Calculated properties

1. cubic Ba<sub>2</sub>AlTaO<sub>6</sub> (barium aluminum tantalate) (Fm-3m, #225): MACE-MPA-0 (machine-learned potential) shear modulus (Hill average) 93.41 GPa, Young's modulus (Hill average) 234.6 GPa, Poisson's ratio (Hill average) 0.256, longitudinal speed of sound in a polycrystal 6.214 km/s, transverse speed of sound in a polycrystal 3.560 km/s, elastic Debye temperature 500.3 K
2. tetragonal Ag<sub>2</sub>AuSbTe<sub>4</sub> (I-42m, #121): PET-OMAD-S (machine-learned potential) shear modulus (Hill average) 10.16 GPa, Young's modulus (Hill average) 28.50 GPa, elastic constant C11 58.96 GPa, elastic constant C12 44.00 GPa, elastic constant C13 44.63 GPa, elastic constant C33 54.55 GPa
3. tetragonal ZrTi<sub>2</sub>CuN (P4/mmm, #123): PET-OMAD-S (machine-learned potential) shear modulus (Hill average) 76.15 GPa, Young's modulus (Hill average) 196.9 GPa, elastic constant C11 294.7 GPa, elastic constant C12 110.3 GPa, elastic constant C13 75.09 GPa, elastic constant C33 314.0 GPa
4. trigonal Cd<sub>3</sub>HgS<sub>3</sub>Te (P3m1, #156): Stillinger-Weber (force field) shear modulus (Hill average) 29.01 GPa, Young's modulus (Hill average) 74.48 GPa, elastic constant C11 96.83 GPa, elastic constant C12 38.95 GPa, elastic constant C13 35.43 GPa, elastic constant C33 103.7 GPa
5. LaZn3Si (P4mm): MACE-MPA-0 (machine-learned potential) shear modulus (Hill average) 45.33 GPa, Young's modulus (Hill average) 113.4 GPa, elastic constant C11 123.9 GPa, elastic constant C12 49.23 GPa, elastic constant C13 50.98 GPa, elastic constant C33 134.8 GPa
6. cubic LiTiRhPb (F-43m, #216): AM05 shear modulus (Hill average) 46.68 GPa, Young's modulus (Hill average) 124.6 GPa, elastic constant C11 170.8 GPa, elastic constant C12 102.3 GPa, elastic constant C44 57.44 GPa
7. MgYScIn (F-43m): PET-OMAD-S (machine-learned potential) shear modulus (Hill average) 23.04 GPa, Young's modulus (Hill average) 60.62 GPa, elastic constant C11 62.09 GPa, elastic constant C12 51.13 GPa, elastic constant C44 53.37 GPa, Poisson's ratio (Hill average) 0.316
8. rhombohedral Sc<sub>3</sub>In<sub>3</sub>GaN<sub>7</sub> (R3m, #160): PET-OMat-S (machine-learned potential) shear modulus (Hill average) 105.3 GPa, Young's modulus (Hill average) 263.8 GPa, elastic constant C11 332.3 GPa, elastic constant C12 122.5 GPa, elastic constant C13 82.97 GPa, elastic constant C33 359.4 GPa
9. tetragonal ScAuO (P4/nmm, #129): SevenNet-l3i5+D3(BJ) (machine-learned potential) (remark: doubtful: it relaxed to a cell whose proportions differ from the given one's by over 8%) shear modulus (Hill average) 23.22 GPa, Young's modulus (Hill average) 64.67 GPa, elastic constant C11 154.4 GPa, elastic constant C12 108.1 GPa, elastic constant C13 65.12 GPa, elastic constant C33 131.6 GPa
10. tetragonal TiNb<sub>2</sub>Si<sub>2</sub> (P4/mbm, #127): PET-MAD-S 1.6 (machine-learned potential) shear modulus (Hill average) 111.6 GPa, Young's modulus (Hill average) 271.5 GPa, elastic constant C11 305.9 GPa, elastic constant C12 86.45 GPa, elastic constant C13 90.20 GPa, elastic constant C33 288.6 GPa
11. tetragonal SrPdAuAg (I-4m2, #119): PET-MAD-S 1.6 (machine-learned potential) shear modulus (Hill average) 11.49 GPa, Young's modulus (Hill average) 32.70 GPa, elastic constant C11 79.04 GPa, elastic constant C12 62.09 GPa, elastic constant C13 68.25 GPa, elastic constant C33 93.70 GPa
12. MgAl2SnAs4 (I-42m): PET-MAD-S 1.6 (machine-learned potential) shear modulus (Hill average) 29.73 GPa, Young's modulus (Hill average) 76.40 GPa, elastic constant C11 84.26 GPa, elastic constant C12 46.42 GPa, elastic constant C13 46.48 GPa, elastic constant C33 85.73 GPa